Computed values

1. KGdS2 [R-3m], (11-20) surface, 8.1 Å film: HSE06 ionization potential 5.13 eV
2. LaIrSbO [P4/nmm]: GGA-PBEsol average volume per atom 19.4 Å³ per atom
3. C14 NbCr2: MS0 near-Fermi-level density of states (DOS, window half-width ≈ 0.4 eV) 0.987 states/eV per atom
4. GaPSe3Te [P1], Al on the Ga site, 1 in every 6 substituted: HSE06 (remark: doubtful: it includes the strain energy of another functional's geometry) energy of substitution -0.59 eV